First-principles data

| Formula | Symmetry | Case | Theory | Al-N bond length (most elongated bond of this type) under a shear strain of 17.5% [Å] | Al-N bond length (most elongated bond of this type) under a shear strain of 21% [Å] | Al-N bond length (most elongated bond of this type) under a shear strain of 22.3% [Å] | Al-N bond length (most elongated bond of this type) under a shear strain of 24.5% [Å] | Al-N bond length (most elongated bond of this type) under a shear strain of 28% [Å] |
|---|---|---|---|---|---|---|---|---|
| AlN | P6_3mc | periodically ordered alloy containing 1 In_Al per 8 Al lattice sites, WZ structure, P3m1 Al7InN8 cell, charge state q = 0, (10-10)[-12-10] shear loading, other σij = 0 | r2SCAN meta-GGA | 1.985 | 2.001 | 2.008 | 2.022 | 2.051 |